First-principles data

dissociation of adsorbed HF into F* and H* on Rh(111) at a F precoverage of 13.9 nm⁻², slab cell with a surface area of 1.01 nm² | harmonic transition-state theory on rev-vdW-DF2 (remark: this method missed its lab check on clean surfaces' barriers; an adsorbed state may be short-lived; the reactant is unbound in this method, so this means little) | log10 of the forward rate constant in s⁻¹ (200 °C) -9.0 | log10 of the forward rate constant in s⁻¹ (300 °C) -5.2 | log10 of the forward rate constant in s⁻¹ (400 °C) -2.5
reaction HCl* → Cl* + H* on Al/Sc-terminated Al3Sc(111) precovered with 8.6 Cl per nm², slab cell with a surface area of 1.16 nm² | harmonic transition-state theory on rev-vdW-DF2 (remark: this method missed its lab check on clean surfaces' barriers) | log10 of the forward rate constant in s⁻¹ (200 °C) 8.8 | log10 of the forward rate constant in s⁻¹ (300 °C) 9.2 | log10 of the forward rate constant in s⁻¹ (400 °C) 9.6 | log10 of the backward rate constant in s⁻¹ (300 °C, per site at unit coverages) -1.0 | log10 of the reaction probability per collision from the gas (300 °C, if the layer doesn't block it) -3.3
elementary step SiN(CH$_3$)$_2$* + * → N(CH$_3$)$_2$* + Si* on Mo(110) | harmonic transition-state theory on rev-vdW-DF2 (remark: this method missed its lab check on barriers) | log10 of the forward rate constant in s⁻¹ (200 °C) 6.9 | log10 of the forward rate constant in s⁻¹ (300 °C) 7.8 | log10 of the forward rate constant in s⁻¹ (400 °C) 8.4 | log10 of the backward rate constant in s⁻¹ (300 °C, per site at unit coverages) 5.6
H-elimination step cyclo[CH$_2$CH$_2$CH$_2$CH$_2$CHCH]* → cyclo[CH$_2$CH$_2$CH$_2$CHCHCH]* + H* on an Ir(211) slab | harmonic transition-state theory on r2SCAN+rVV10//rev-vdW-DF2 (remark: the same calculation in rev-vdW-DF2 missed its lab check on barriers) | log10 of the forward rate constant in s⁻¹ (200 °C) 11.9 | log10 of the forward rate constant in s⁻¹ (300 °C) 12.1 | log10 of the forward rate constant in s⁻¹ (400 °C) 12.2 | log10 of the backward rate constant in s⁻¹ (300 °C, per site at unit coverages) 2.2 | log10 of the reaction probability per collision from the gas (300 °C) 0.0
elementary step Ru(CH$_3$NC(CH$_3$)NCH$_2$)_ad → Ru_ad + CH$_3$NC(CH$_3$)NCH$_2$_ad on aluminum-terminated RuAl(100) | harmonic transition-state theory on RPBE//rev-vdW-DF2 | log10 of the forward rate constant in s⁻¹ (200 °C) -0.9 | log10 of the forward rate constant in s⁻¹ (300 °C) 1.6 | log10 of the forward rate constant in s⁻¹ (400 °C) 3.4 | log10 of the backward rate constant in s⁻¹ (300 °C, per site at unit coverages) 1.2
reaction Ru(cod)(CO)3* + O* → Ru(CO)3* + cyclo[CH(O)CH2CH2CHCHCH2CH2CH]* on Ru(0001), cod: 1,5-cyclooctadiene | harmonic transition-state theory on r2SCAN+rVV10//rev-vdW-DF2 (remark: the same calculation in rev-vdW-DF2 missed its lab check on barriers; a ligand is bound by another atom than usual; the barrier may be too low, as DFT didn't follow the whole path; a much lower path may exist; only an estimate, as no saddle converged) | log10 of the forward rate constant in s⁻¹ (200 °C, per site at unit coverages) -27.7 | log10 of the forward rate constant in s⁻¹ (300 °C, per site at unit coverages) -20.4 | log10 of the forward rate constant in s⁻¹ (400 °C, per site at unit coverages) -15.3
the reaction Ti(CH3C(CH3)O)* → Ti* + CH3C(CH3)O* on Si-terminated C54-TiSi2(111) | harmonic transition-state theory on r2SCAN+rVV10//rev-vdW-DF2 (remark: the same calculation in rev-vdW-DF2 missed its lab check on barriers; the barrier may be too low, as DFT didn't follow the whole path) | log10 of the forward rate constant in s⁻¹ (200 °C) -4.5 | log10 of the forward rate constant in s⁻¹ (300 °C) -1.6 | log10 of the forward rate constant in s⁻¹ (400 °C) 0.5 | log10 of the backward rate constant in s⁻¹ (300 °C, per site at unit coverages) 6.0
reaction Al(dmap)I* → AlI* + dmap* on Al/Ni-terminated NiAl(110), dmap: 1-dimethylamino-2-propoxide | harmonic transition-state theory on optB88-vdW//rev-vdW-DF2 (remark: the same calculation in rev-vdW-DF2 missed its lab check on barriers) | log10 of the forward rate constant in s⁻¹ (200 °C) -3.9 | log10 of the forward rate constant in s⁻¹ (300 °C) -0.9 | log10 of the forward rate constant in s⁻¹ (400 °C) 1.2 | log10 of the backward rate constant in s⁻¹ (300 °C, per site at unit coverages) 7.6